{"compound": "rhombohedral TiSHCl", "space_group": "R3m", "system": "-1.6% biaxial strain in the (0001) plane", "method": "HSE06+D3", "a [angstrom]": 3.188, "unit-cell edge length c [angstrom]": 19.31, "theoretical density [g/cm3]": 3.410, "average nearest-neighbor distance [angstrom]": 2.146, "d_min(Ti–first shell) [angstrom]": 1.841, "largest Ti–ligand distance in the first coordination shell [angstrom]": 1.841}
{"compound": "monoclinic HfGeSi4N8", "space_group": "Pm", "method": "GLLB-SC", "CBM effective mass [m₀]": 0.58}